DFT results

We ran PBE on K3ICl4 (#164) (gap: HSE06, wavelength: 589, thickness: 500) and found that its computed Kane energy parameter of the lowest vertical band-to-band transition is 0.00 eV.
When CsBeAs (P63/mmc) is calculated with r2SCAN+rVV10, the computed Kane energy parameter of the lowest vertical band-to-band transition is 1.18 eV.
When K2NiCl6 (Fm-3m) is calculated with r2SCAN+rVV10, the computed Kane energy parameter of the lowest vertical band-to-band transition is 0.00 eV and the computed absorption onset offset E_onset − Eg is 0.71 eV.
We ran r2SCAN+rVV10 on Cd2OBr2 (P3m1) and found that its computed Kane energy parameter of the lowest vertical band-to-band transition is 0.24 eV and its computed absorption onset offset E_onset − Eg is 0.95 eV.
When Rb2Na2BaP2 (#166) is calculated with r2SCAN+rVV10, the computed Kane energy parameter of the lowest vertical band-to-band transition is 1.58 eV.
We ran r2SCAN+rVV10 on Ga2TeSe2 (#9) and found that its computed Kane energy parameter of the lowest vertical band-to-band transition is 2.53 eV and its computed absorption onset offset E_onset − Eg is 0.25 eV.
When CaMg2P2 (#164) is calculated with r²SCAN, the computed Kane energy parameter of the lowest vertical band-to-band transition is 0.00 eV.
When ClF (P21/c) is calculated with r2SCAN+rVV10, the computed Kane energy parameter of the lowest vertical band-to-band transition is 0.06 eV.
We ran r²SCAN on CsBrF (I4/mmm) (gap: HSE06, wavelength: 589, thickness: 500) and found that its computed Kane energy parameter of the lowest vertical band-to-band transition is 0.02 eV.
We ran r2SCAN+rVV10 on α-copper gallium oxide and found that its computed Kane energy parameter of the lowest vertical band-to-band transition is 0.00 eV.
We ran r²SCAN on thortveitite-type indium disilicate and found that its computed Kane energy parameter of the lowest vertical band-to-band transition is 1.10 eV.
We ran r2SCAN+rVV10 on ScAlCO (#166) and found that its computed Kane energy parameter of the lowest vertical band-to-band transition is 0.07 eV.
We ran r²SCAN on germanium disulfide (GeS2) (#137) (gap: HSE06, wavelength: 589, thickness: 500) and found that its computed Kane energy parameter of the lowest vertical band-to-band transition is 1.28 eV.
We ran r2SCAN+rVV10 on NaSnAs (#186) and found that its computed Kane energy parameter of the lowest vertical band-to-band transition is 2.45 eV and its computed absorption onset offset E_onset − Eg is 1.00 eV.
We ran r²SCAN on ordered Ga0.75Al0.25Se (#156) and found that its computed Kane energy parameter of the lowest vertical band-to-band transition is 2.81 eV and its computed absorption onset offset E_onset − Eg is 0.75 eV.
When cristobalite-like germanium diselenide (#122) is calculated with r2SCAN+rVV10, the computed Kane energy parameter of the lowest vertical band-to-band transition is 2.70 eV and the computed absorption onset offset E_onset − Eg is 0.54 eV.
When SnSb2Br2 (#166) is calculated with r²SCAN, the computed Kane energy parameter of the lowest vertical band-to-band transition is 0.98 eV and the computed absorption onset offset E_onset − Eg is 0.60 eV.
When Zn2NCl (#33) is calculated with r2SCAN+rVV10, the computed Kane energy parameter of the lowest vertical band-to-band transition is 3.07 eV.
When Sn3SiS2F6 (P31m) is calculated with r2SCAN+rVV10, the computed Kane energy parameter of the lowest vertical band-to-band transition is 2.11 eV.
We ran r²SCAN on Na7SbS6 (#146) (gap: HSE06, wavelength: 480, thickness: 500) and found that its computed Kane energy parameter of the lowest vertical band-to-band transition is 0.24 eV.
When sodium stannite (Na2SnO2) (#19) is calculated with r2SCAN+rVV10, the computed Kane energy parameter of the lowest vertical band-to-band transition is 1.97 eV.
When Na2TiO3 (#14) (gap: G0W0, wavelength: 278, thickness: 500) is calculated with r2SCAN+rVV10, the computed Kane energy parameter of the lowest vertical band-to-band transition is 0.12 eV.
We ran r²SCAN on lithium orthothiosilicate (Li4SiS4) (#62) and found that its computed Kane energy parameter of the lowest vertical band-to-band transition is 0.00 eV.
We ran r2SCAN+rVV10 on K2TeI6 (P21/c) and found that its computed Kane energy parameter of the lowest vertical band-to-band transition is 0.14 eV.